Simulation summary

According to r²SCAN, ordered Sr0.5Ca0.5La2O4 in No. 38 has a volume of 17.0 A^3/atom.
According to r²SCAN, the cesium lithium vanadium iodide Cs2LiVI6 in No. 164 (uniaxial [0001] strain of +2%) has a magnetic moment per atom of 0.20 Bohr magnetons per atom.
According to HSE06, the U-Cu-Ga compound UCuGa in No. 189 (remark: doubtful: it relaxed to a cell whose proportions differ from the given one's by over 8%) has a magnetic moment per atom of 1.01 Bohr magnetons per atom.
According to PET-OMat-S (machine-learned potential), the Ta-Mn-Ni compound Ta2MnNi in No. 123 has a lowest zone-center optical phonon frequency (negative if imaginary) of 91.77 1/cm.
According to r²SCAN, the indium bismuth selenide In2BiSe in No. 65 has a DOS within ~0.4 eV of EF of 0.330 states/eV per atom.
According to r²SCAN, Sr2PbB3P3O15 in No. 5 (+3% axial strain along [100] at fixed cross-section) has a strain-induced change in total energy of 4.505 meV/atom and a uniaxial normal stress (compression negative) of 4.452 GPa.
According to HSE06@PBE, AgNaTa2O6 in Amm2 has a computed bandgap of 3.99 eV.
At the HSE06 level, AgAl3Bi2Se2 in P-4m2 (at 3 GPa) shows a computed min. direct gap of 0.559 eV.
At the r2SCAN-L level, Si2C3 in No. 44 (at a pressure of 1 GPa) shows a DOS within ~0.2 eV of EF of 0.131 states/eV per atom.
At the r²SCAN level, the hafnium titanium nitride Hf2Ti2N in No. 65 shows a DOS within ~0.2 eV of EF of 0.569 states/eV per atom, a GH of 48.35 GPa, a Hill Young's modulus EH of 131.2 GPa, an isotropic Poisson ratio (VRH) of 0.356, a longitudinal sound velocity vl (polycrystalline) of 4.813 km/s and a S-wave velocity of the polycrystalline material of 2.273 km/s.
At the vdW-DF3-opt1 level, TeAsI in No. 156 shows a volume of 31.2 A^3/atom.
At the r²SCAN level, the vanadium nickel selenide VNi3Se4 in No. 111 (ε_biax = +1% in the (001) plane) shows a volume of 19.4 A^3/atom.
According to r²SCAN, TiNbMoCu in Pmmm (+1% biaxial strain in the (001) plane) has a longest center-to-vertex distance in the Ti coordination polyhedron of 3.266 Å and a strain perpendicular to the (001) plane of -0.934 %.
According to HSE06, the manganese ruthenium silicide MnRu4Si3 in No. 139 has a volume of 12.5 A^3/atom.
According to PET-MAD-S 1.6 (machine-learned potential), WAs2 in Pa-3 has a Debye characteristic temperature from elastic data of 141.6 K.
According to SevenNet-l3i5 (machine-learned potential), the Rh-Sn compound RhSn in No. 62 (ε_biax = -1.2% in the (100) plane) (remark: doubtful: it relaxed to a cell whose proportions differ from the given one's by over 8%) has a strain-induced change in total energy of 1.684 meV/atom and an avg. in-plane stress (+ = tension) of -1.173 GPa.